Calculated properties

compound & symmetry & case & functional & remark & result \\
\hline
gas-phase oxidative-addition TS for MoBr₄ + CH₃OH → MoH(CH₃O)Br₄ & - & singlet PES & ωB97X-D3(BJ) & spin-contaminated & O-H distance (breaking bond) 1.56 Å; O-H Mayer bond order (breaking bond) 0.14; Mo-O distance (forming bond) 2.03 Å; Mo-O Mayer bond order (forming bond) 0.76; Mo-H distance (forming bond) 1.64 Å; Mo-H Mayer bond order (forming bond) 0.70 \\
clean GaAs(110) & - & neutral Si atom on As's site, 1.35 nm² cell & HSE06-D3(BJ)//r²SCAN+rVV10 & r2SCAN+rVV10 missed its lab check; its electronic state is in doubt & segregation energy from the sixth atomic layer to the top atomic layer (negative if favourable) -0.24 eV; segregation energy from the sixth atomic layer to the second atomic layer (negative if favourable) -0.08 eV; segregation energy from the sixth atomic layer to the third atomic layer (negative if favourable) -0.02 eV; segregation energy from the sixth atomic layer to the fourth atomic layer (negative if favourable) -0.04 eV \\
H interstitial near the SiO₂/Si(001) interface (model 2) & - & 1.2 Å into the Si from interface 1, bonded to 2 Si at charge +1, bonded to 1 O at charge -1, Fermi level at the VBM of Si, against H2 molecules & r2SCAN meta-GGA & one site in one model; the H stays a proton, with its electrons on the stack's own atoms; not checked against measurements & formation energy (charge -1) 1.38 eV \\
WOCl₄(ads) → WOCl₃(ads) + Cl(ads) on Si-terminated tetragonal WSi₂(112), CH₃-precovered at 4.8 nm⁻² & - & lateral cell area: 1.24 nm² & RPBE//rev-vdW-DF2 & the surface itself rearranges; the layer rearranges into a higher form than its reference, and a lower one may exist; the clean surface was searched harder than the layer; DFT didn't follow the whole path; it binds differently on the clean surface; the clean surface's value is doubtful & energy of the transition state less that on the clean surface, both relative to the gas 3.27 eV \\
gas-phase ligand exchange between CuI and TiCl₄ to form CuCl and TiCl₃I & - & - & PBE0-D3(BJ) on a saddle from the learned potential OrbMol-v2 & not checked against measurements; DFT didn't confirm this saddle & transition-state electronic energy relative to the separated reactants (singlet path, step 1 of 2) -58.6 kJ/mol \\
amorphous Ga-Zn mixed oxide with a molar Ga-to-Zn ratio of 2:1 & - & Ga atom (bonded to 4 O; 3.75 Å from the defect) at an O vacancy with one H 2.2 Å away (charge -1; as H on metal; the missing O was bonded to 2 Ga and 1 Zn; the metals nearest to the vacant site are Ga at 1.2 Å, Zn at 1.9 Å, Ga at 2.4 Å, Ga at 2.7 Å and Zn at 3.1 Å) & r2SCAN meta-GGA & such values missed their lab check; a learned potential made the glass; metals trap two of the electrons & quadrupole coupling C_Q of ⁷¹Ga 10.3 MHz; field-gradient asymmetry η 0.86 \\
cubic ZnSe & F-43m, No. 216 & Cu_i at the core of the undissociated screw dislocation, 1/2⟨110⟩ Burgers vector, ⟨110⟩ line direction, most stable core configuration found, defect spacing 16.0 Å along the line & dielectric-dependent r²SCAN hybrid on r²SCAN geometries & the same calculation in r2SCAN missed its lab check in Si; the core shifts or is rebuilt, so it depends on the defects' spacing & binding energy to the dislocation (positive if they attract, charge +1) 0.98 eV \\
tetragonal TaP & I4₁md, No. 109 & brittle cleavage parallel to the (100) crystallographic plane, NbAs-type structure, a cut that shares one atomic plane's atoms between the two sides, with Ta and P outermost on both sides & r2SCAN meta-GGA & not checked against measurements; r2SCAN probably overstates the clean faces' magnetism; the clean faces are a reconstruction, which may need heat to form & relaxed work of separation (both faces together, in the 1×1 cell) 5.05 J/m² \\